r2SCAN+rVV10 run on OsBrCl6 in C2/c finished: m*_h (11° off [101]) = 6.8 m₀, b-axis hole effective mass = 21 m₀, m*_h (8° off [10−1]) = 26 m₀